Compound, Space group, Case, Theory, Remark, Result
amorphous In-Ga-Zn-O (In:Ga:Zn = 2:1:2), -, H on metal at an O vacancy holding one H (charge +1), r²SCAN, "such values missed their lab check, which had only other elements; a learned potential made the glass; some sites include a lasting rearrangement of the glass", "unsigned quadrupolar coupling C_Q of the ²H nucleus, average of 21 sites 0.061 MHz; min. absolute ²H QCC (C_Q, 21 sites) 0.033 MHz; largest ²H NMR quadrupolar coupling magnitude C_Q in a set of 21 sites 0.088 MHz; ²H C_Q magnitude std. dev. (1σ, 21 sites) 0.017 MHz; ⟨abs(C_Q)⟩ of ²H over 4 sites bonded to 1 Ga and 1 Zn 0.074 MHz; ⟨abs(C_Q)⟩ of ²H over 3 sites bonded to 1 In and 1 Zn 0.062 MHz"
Si(111) surface with each topmost Si atom bonded to one H atom, -, "etch step (*Si)Si(OH)3 + H(g) → *Si• + SiH(OH)3(g) (H• breaking the last Si-Si back bond), in-plane cell area of 1.15 nm²", HSE06-D3(BJ)//r2SCAN+rVV10 with a ωB97M-V cluster correction, not checked against measurements, energy of adsorption before reaction (negative = favourable) 0.02 eV; ΔE_rxn with reactants and products at infinite separation -0.92 eV; reaction energy before product desorption (relative to isolated reactants) -1.31 eV; desorption energy E_des of the volatile product 0.40 eV
rutile tin dioxide, No. 136, "Rh at the Sn position (Rh_Sn), charge +1, spin 1, about D2h symmetry, nucleus: Sn with 6 O at 2.06 to 2.07 Å, 4.77 Å from the atom with the most spin, mean of 4 alike", PBEsol on HSE06 geometries, the isotropic part lacks core polarization, ¹¹⁹Sn isotropic hyperfine parameter 3.56 MHz; axial component b of the tin-119 hyperfine tensor (A∥ = A_iso + 2b) -0.23 MHz
reaction Mo(CH2CHCH2)Cp(CO)2* → Mo(CH2CHCH2)Cp(CO)* + CO* on Mo(110) precovered with 9.1 CO per nm², -, A = 1.75 nm², harmonic transition-state theory on rev-vdW-DF2, "this method missed its lab check on clean surfaces' barriers; may be too fast, as any rise to the separated fragments isn't counted", lg(k_fwd/s⁻¹) at 200 °C -2.7; lg(k_fwd/s⁻¹) at 300 °C 0.2; lg(k_fwd/s⁻¹) at 400 °C 2.2